When HfCp(NMe2)3 adsorbed on Si(100)-(2×1), with one OH and one H on each dimer, and every OH on the same side of the row (coverage 0.85 per nm², intact) is calculated with rev-vdW-DF2//r2SCAN+rVV10 (remark: not checked against measurements), the adsorption energy, defined as E(adsorbate/surface) − E(surface) − E(free adsorbate) is -0.88 eV.
We ran DFT-r2SCAN on substitutional hydrogen on an oxygen site, H_O, in amorphous indium tin zinc oxide (In:Sn:Zn = 3:1:2) (Zn–H–In bridge in charge state +1, Zn–H 1.72 Å, H–In 2.04 Å, min. H···O separation 2.63 Å) (remark: a learned potential made the glass; this method's wavenumbers just missed their lab check) and found that its maximum harmonic vibrational wavenumber of H is 1202 cm^-1 and its Bader charge on H is -0.48 e.
We ran r2SCAN+rVV10 on perovskite SrTiO3 with 1 Sr replaced by Ba in a supercell of 4 formula units (P4mm film in (001) orientation, strained -1% along both in-plane directions) (remark: not checked against measurements; for one orientation of the dopants) and found that its O contribution to the valence band maximum is 0.99 and its relative contribution of Ti orbitals to the CB edge is 0.95.
When [Al(CH3CH(CH2)CH3)2I] adsorbed on a γ-TiAl(110) slab terminated by Al atoms is calculated with rev-vdW-DF2 (remark: this method missed its lab check; some starts fell apart, so it may be short-lived), the energy of adsorption (negative = exothermic) is -1.55 eV and the E_f (vs. Al(s), CH4(g), HI(g), H2(g)) is 2.56 eV.
When boron-doped Si3Ge (P-4m2) containing 7.5×10²⁰ cm⁻³ of substitutional B_Ge (6.25% of that sublattice) (chemically ordered alloy, periodic neutral impurities, r2SCAN lattice of the undoped host, spin-orbit coupling neglected) is calculated with HSE06 on r2SCAN geometries (remark: this method missed its lab check), the hole conductivity effective mass is 0.346 mₑ and the unscreened free-carrier plasma energy is 1.73 eV.
We ran RPBE//rev-vdW-DF2 on the reaction dmbd* → CH3C(CH)C(CH2)CH3* + H* on Ru/Si-terminated CsCl-type RuSi(110) (dmbd: 2,3-dimethylbutadiene) and found that its transition-state energy relative to the adsorbed reactant is 1.36 eV and its transition-state energy referenced to the vapour-phase reactant is 1.46 eV.
When Ir(Ga) in InGaZnO4 (P2/m) (cations ordered, energetically most favourable configuration at each charge) is calculated with DFT-r2SCAN (remark: not checked against measurements), the relaxation volume at charge +2, Fermi level at the top of the valence band is 10.5 Å^3, the relaxation volume (charge state +2, electron reservoir at the CBM) is 16.8 Å^3, the strain derivative of the defect formation energy, dE_f/dε, for biaxial tension in the (001) plane, q = +2, EF at the VBM is 22 meV/% and the strain derivative of the defect formation energy under uniaxial tension along [100], charge state +2, Fermi level at the VBM is -12 meV/%.
When TiRuSi (Ima2) (crystal structure from r2SCAN, cell edges c, a, b in order of increasing length) is calculated with r2SCAN + Boltzmann transport with a constant relaxation time (remark: this method missed its lab check on Hall coefficients for a constant mean free path; a component's sign depends on the scattering that is assumed; so anisotropic that a polycrystal's value can lie far from the mean), the ordinary Hall coefficient for B ∥ a and ωcτ ≪ 1 at 295 K (RH < 0 for electrons) is -4.16 ×10⁻¹⁰ m³/C, the normal Hall coefficient at 295 K (low field along b, negative for n-type conduction) is 8.29 ×10⁻¹⁰ m³/C, the initial slope dρ_H/dB of the ordinary Hall resistivity at 295 K for B ∥ c (negative if electron-like) is -4.76 ×10⁻¹⁰ m³/C and the direction-averaged ordinary low-field Hall coefficient RH at 295 K (negative for electrons) is -0.208 ×10⁻¹⁰ m³/C.
We ran harmonic transition-state theory on RPBE//rev-vdW-DF2 on the Langmuir–Hinshelwood reaction between Al(CH3CH(CH2)CH3)2* and IrCl(CO)3* yielding Al(CH3CH(CH2)CH3)2Cl* and Ir(CO)3* on the Al/Ir-terminated IrAl(110) slab (remark: an adsorbate has partly split; only an estimate, as no saddle converged) and found that its 300 °C reverse rate constant per site at unit coverages, log10(k/s⁻¹) is 5.4.
When an isolated neutral Na–Ag atom pair (state: lowest found, energy reference: free atoms) is calculated with scalar-relativistic r2SCAN (remark: not checked against measurements), the E_int at R = 1.1 Å is 57.77 eV, the E_int at R = 1.2 Å is 36.67 eV, the E_int at R = 1.3 Å is 23.21 eV, the E_int at R = 1.4 Å is 14.65 eV, the E_int at R = 1.5 Å is 9.173 eV and the E_int at R = 1.6 Å is 5.613 eV.
We ran RPBE + transition-state theory with r2SCAN vibrations on Al3Ni (Pnma) (Al-rich by 0.2 at.%) (remark: the same calculation in r2SCAN missed its lab check on diffusion in compounds; leaves out a mechanism that could be faster; a lower path may exist) and found that its Ea of the net-transport (non-tracer) diffusivity of Al along b at 300 °C is 2.01 eV, its log₁₀ of the b-axis Al diffusivity for net mass transport (not the tracer diffusivity) in cm²/s at 100 °C is -28.1, its log₁₀ of the b-axis Al diffusivity for net mass transport (not the tracer diffusivity) in cm²/s at 300 °C is -18.9 and its log₁₀ of the b-axis Al diffusivity for net mass transport (not the tracer diffusivity) in cm²/s at 400 °C is -16.2.
We ran transition-state theory on ωB97M-V//r2SCAN+rVV10 on the reaction Ru(tmm)(CO)3 → Ru(tmm)(CO)2* + CO (Ru(tmm)(CO)3 = tricarbonyl(trimethylenemethane)ruthenium) at a full inhibitor layer of (dimethylamino)dimethyl(3,3,3-trifluoropropyl)silane (bound by SiMe2(C2H4CF3)(NMe2) + H* → SiC5H10F3* + C2H7N; 0.7 per nm²) on methyl-functionalized amorphous SiO2 (model of SiOCH) with 2.8 Si-CH3/nm² and 1.4 OH/nm² (1.45 nm² supercell, gas pressure 10 Pa) (remark: not checked against measurements; one patch of a glass that a learned potential made; the slab may have a lower form; with estimated vibrations) and found that its log10 of the net rate per site in s⁻¹ at 150 °C, ignoring competing reactions is -13.9, its log10 of the net rate per site in s⁻¹ at 250 °C, ignoring competing reactions is -11.4 and its log10 of the net rate per site in s⁻¹ at 350 °C, ignoring competing reactions is -9.6.
When Sb-doped monoclinic Hf0.5Zr0.5O2 (P21/c) with Sb on 18.8% of cation sites and charge-compensating vacancies on 4.69% of O sites (unstressed, disorder represented by a single Hf13Zr13Sb6O61 quasirandom cell) is calculated with DFT (LDA) (remark: not checked against measurements), the energy referenced to the polar Pca21 structure is 3.2 meV per formula unit.
When the reaction O-H* + Hf(NMe2)4 → O-Hf(NMe2)3* + HNMe2 (Hf(NMe2)4 = tetrakis(dimethylamido)hafnium) at a full inhibitor layer of 3-hexyne (bound by hexyne + H* → C6H11*; 2.8 per nm²), less one molecule per cell, on native copper oxide modeled as Cu2O(100) with 5.6 bridging OH nm⁻² (slab cell with a surface area of 1.43 nm²) is calculated with r2SCAN+rVV10, the transition-state Bader charge of the reacting O atom is -1.19 e, the transition-state Bader charge of the reacting H atom is 0.53 e, the transition-state Bader charge of the reacting Hf atom is 2.42 e and the transition-state Bader charge of the reacting N atom is -1.26 e.
We ran ωB97M-V//r2SCAN+rVV10 on SiH4 on InP(100) (2×2) with P dimers each bearing a single H (molecularly adsorbed at 0.72 per nm²) (remark: not checked against measurements) and found that its adsorption energy, defined as E(adsorbate/surface) − E(surface) − E(free adsorbate) is -0.37 eV.
We ran rev-vdW-DF2 on the elementary step CH3CN* + * → CH2CN* + H* on Cu(111) (remark: this method missed its lab check) and found that its transition-state energy relative to the adsorbed reactant is 1.30 eV and its transition-state energy referenced to the vapour-phase reactant is 0.83 eV.
When Y(Si) in beta-Si3N4 (charge +1, spin 1, about Cs symmetry, nucleus: Si with 4 N at 1.73 to 1.75 Å, 3.32 Å from the atom with the most spin, mean of 2 alike) is calculated with DFT-HSE06 (remark: the isotropic part lacks core polarization), the ²⁹Si HFC Axx (principal value of smallest magnitude) is 2.10 MHz, the median-magnitude eigenvalue of A(²⁹Si) is 3.34 MHz and the largest-magnitude principal value of the ²⁹Si hyperfine tensor is 3.43 MHz.
We ran DFT-HSE06 on interstitial O in amorphous Ga-Zn oxide (Ga:Zn = 1:2) (at a site where it rests at charge 0 as a peroxide ion, with O bonded to Zn at 1.97 Å, Zn at 2.04 Å, Zn at 2.20 Å, and O bonded to Zn at 2.01 Å, Ga at 2.20 Å, Zn at 2.50 Å) (remark: a learned potential made the glass; not checked against measurements, and a related check on crystals missed; a single hole may be bound too weakly; one site in one model; includes a lasting rearrangement of the glass) and found that its effective electron correlation energy (U) is -0.59 eV.
We ran r2SCAN molecular dynamics on a recoiling N atom in Si2N2O (sinoite structure, axes c < b < a, bonded to 3 Si, 200-atom cell at 0 K, kicked along [0.34 0.45 -1], 51° from pointing at a bonded neighbour, on a line that passes 1.3 Å from the Si atom 1.1 Å ahead, one trajectory after a recoil of 17.2 eV) and found that its potential energy increase ΔU with respect to the ideal lattice after 2.92 fs is 2.08 eV, its potential energy increase ΔU with respect to the ideal lattice after 3.66 fs is 3.04 eV, its potential energy increase ΔU with respect to the ideal lattice after 5.16 fs is 4.78 eV, its potential energy increase ΔU with respect to the ideal lattice after 7.58 fs is 6.36 eV, its potential energy increase ΔU with respect to the ideal lattice after 12.23 fs is 9.77 eV and its potential energy increase ΔU with respect to the ideal lattice after 18.07 fs is 12.51 eV.
When the reaction Al(CH3CH(CH3)O)(N(CH3)2)* → Al(N(CH3)2)* + CH3CH(CH3)O* on Al-terminated Al3Ti(110) is calculated with RPBE//rev-vdW-DF2, the transition-state energy relative to the adsorbed reactant is 1.08 eV.
When DB_Si (Ge2Si back-bond configuration) near the Si0.75Ge0.25(001)/SiO2/HfO2 interface (Si0.75Ge0.25 at the in-plane lattice constant of Si) (0.6 Å into the Si0.75Ge0.25 from interface 4, the lower (001) face of Si0.75Ge0.25 against SiO2, total charge +1, reaction: Si-H → bare Si + H in a nearby bond) is calculated with r2SCAN + transition-state theory with a kT/h prefactor (remark: one path at one site in one model; the same calculation in HSE06 missed its lab check), the log10(k_reverse [s⁻¹]) at 125 °C, incl. ZPE is 4.7 and the log10(k_reverse [s⁻¹]) at 400 °C, incl. ZPE is 8.3.
We ran B2GP-PLYP-D3(BJ)//ωB97X-D3(BJ) on the gas-phase dissociative electron attachment e⁻ + SnCp → Sn⁻ + Cp (remark: not checked against measurements) and found that its 0 K thermochemical threshold energy is 1.41 eV.
We ran DFT-PBEsol on wurtzite GaN with Ca on 8.33% of the cation sites and Ge on 8.33% of the cation sites (stress-free, one quasi-random Ga40Ca4Ge4N48 cell) (remark: not checked against measurements) and found that its longitudinal wave velocity along the c axis at constant electric displacement is 7.50 km/s.
When the gas-phase dissociation Zr(NEt2)2⁺ (rearranged) → Zr(NEt2)⁺ (rearranged) + NEt2 is calculated with ωB97M-V//ωB97X-D3(BJ) (remark: not checked against measurements), the dissociation energy at 0 K is 4.34 eV.